DFT results

reaction CN* → C* + N* on Ni-terminated δ-Ni2Si(100) (axes b < a < c) | rev-vdW-DF2 (remark: not checked against measurements) | reaction energy at infinite separation of the adsorbed species: 1.45 eV
β-Si3N4(0001) with 6.0 NH2 and 6.0 NH per nm², gain peak (mostly the antisymmetric C-H stretch of CH3 bonded to Si) in the infrared difference spectrum (after less before, reacting groups only, field normal to the surface, 20 cm-1 line width) of the step N-H* + SiMe3Cl → N-SiMe2Cl* + CH4, 1.5 nm² cell | r2SCAN+rVV10 (remark: such values missed their lab check in r2SCAN+rVV10; the product may have lower forms) | harmonic wavenumber: 3113 cm⁻¹
α-cristobalite SiO2(101) with single silanols (one OH per surface Si) at 4.9 per nm², reaction O-Zr(C5H5)(NMe2)2* → O-ZrH(C5H5)(NMe2)* + MeN=CH2 (β-hydride elimination; following O-H* + ZrCp(NMe2)3 → O-Zr(C5H5)(NMe2)2* + HNMe2; the grafted Zr is bonded to one O of the surface), in-plane supercell area 1.63 nm² | r2SCAN+rVV10 | transition-state Bader charge of the reacting Zr atom: 2.26 e | transition-state Bader charge of the reacting N atom: -1.29 e | transition-state Bader charge of the reacting C atom: 0.71 e | transition-state Bader charge of the reacting H atom: -0.48 e
a-In–Ga–Zn–O with cation ratio In:Ga:Zn = 1:2:1, H atom (neighbours Ga at 1.62 Å (which has 3 O), In at 2.01 Å (4 O); nearest O at 2.51 and 2.69 Å) at an O vacancy holding one H (charge 0; as H on metal; the missing O was bonded to 1 In, 1 Ga and 1 Zn; nearest metals Ga at 1.8 Å, In at 2.1 Å, Zn at 2.5 Å, Ga at 2.9 Å and Zn at 3.1 Å) | r2SCAN (remark: not checked against measurements; a learned potential made the glass; it may ionize in a larger cell; this form is never the stable one in HSE06) | ¹H isotropic hyperfine coupling constant: 48.7 MHz | principal value of A(¹H) with the smallest magnitude: 43.6 MHz | ¹H hyperfine coupling tensor principal component (intermediate in magnitude): 43.8 MHz | largest-magnitude eigenvalue of the ¹H hyperfine matrix: 58.6 MHz